Simulation summary

* sodium zinc orthosilicate [Pna2<sub>1</sub>, orthorhombic]: r2SCAN meta-GGA valence-band separation E<sub>v1</sub> − E<sub>v2</sub> 0.00 eV